DFT results

Ruthenium incorporated on the titanium sublattice in antiferrodistortive strontium titanium trioxide (charge +1, spin 3/2, about C1 symmetry, nucleus: Sr with 12 O at 2.66 to 2.85 Å, 3.4 Å from the atom with the most spin, mean of 3 alike) was studied in DFT-HSE06 (remark: some of the distortion may be the host's own), where its quadrupole coupling eQVzz/h of ⁸⁷Sr equals 4.59 MHz, its field-gradient asymmetry η equals 0.77 and its net spin on the atom (in its Voronoi cell) equals 0.001 electrons.